DFT results

| Compound | Symmetry | Functional | Magnetic moment per atom [μB/atom] |
|---|---|---|---|
| C₂₈H₁₈Eu₂N₄O₁₆S₂ | #2 | r²SCAN+rVV10 | 0.09 |
| Co₄Ni₂Ir₃ | #12 | r²SCAN | 1.16 |
| Y₂Zr₂GaSb | #107 | r²SCAN | 0.46 |
| Y₅InGe₂ | #140 | r²SCAN | 0.07 |
| CuPdP2O7 | C2 | r²SCAN | 0.00 |
| NaAmO2(CO3) | P63/mmc | r²SCAN | 0.50 |
| KGd₂AgS₄ | #63 | r²SCAN | 0.00 |
| hexagonal Ce₃Al | - | r²SCAN | 0.00 |